Formula	System	Functional	Remark	Result
α-cristobalite SiO2 (101) with silanol number αOH = 4.9 nm⁻² (single silanols)	Si atom (in C4H11O2Si; bonded to H and 2 O, and to O of the surface) of the adsorbed product of the step O-Si(OEt)3* → O-SiH(OEt)2* + MeCH=O (earlier: Si(OEt)4 binds at O-H and loses OEt as EtOH), adsorbate coverage of 0.61 per nm²	r2SCAN on r2SCAN+rVV10 geometries	the product may have lower forms	Bader charge of Si (ground state) 3.07 e; Bader charge of Si (with the core hole, counting its charge) 3.02 e; adsorbate's gain of Bader electrons with the core hole (which overstates the charge transfer) 0.23
fluorinated monoclinic HfO2(001) surface with 7.6 bridging F atoms per nm²	Si atom (in SiH3; bonded to 3 H, and to O of the surface) of reacted trisilylamine (split into H6NSi2 (on Hf) and SiH3 (on O)), adsorbate coverage of 0.95 per nm²	r2SCAN on r2SCAN+rVV10 geometries	one of several forms of this termination; the surface is metastable, as it has a lower form; other products may be lower	Bader charge of Si (ground state) 2.77 e; Bader charge of Si (with the core hole, counting its charge) 2.15 e; adsorbate's gain of Bader electrons with the core hole (which overstates the charge transfer) 0.29
bare (0001) β-Si3N4	surface Si atom (bonded to 3 N, and to Cl of the adsorbate; 0.1 Å below the adsorbate-free surface's top heavy atom) beside the adsorbed product of the step SiCl3* → SiCl2* + Cl* (earlier: Si2Cl6 dissociates at its bond to SiCl3; SiCl3 = trichlorosilyl), adsorbate coverage of 0.67 per nm²	r2SCAN on r2SCAN+rVV10 geometries	the surface is metastable, as it has a lower form; the product may have lower forms	Bader charge of Si (ground state) 3.02 e; Bader charge of Si (with the core hole, counting its charge) 2.83 e
bare m-ZrO2(-111) surface	Si atom (bonded to O and 3 C) of intact adsorbed SiMe3(OMe), adsorbate coverage of 0.75 per nm²	r2SCAN on r2SCAN+rVV10 geometries	at best metastable, as a reacted form is lower	Bader charge of Si (ground state) 2.88 e; Bader charge of Si (with the core hole, counting its charge) 2.17 e; adsorbate's gain of Bader electrons with the core hole (which overstates the charge transfer) 0.10